Simulation summary

O1-nickel(IV) oxide in P-3m1, No. 164, oxygen diffusion via vacancies, ion charge: -2, path: the easiest that leads in all three directions by r²SCAN+U+rVV10 on a learned potential's paths => E_m (3D) 2.60 eV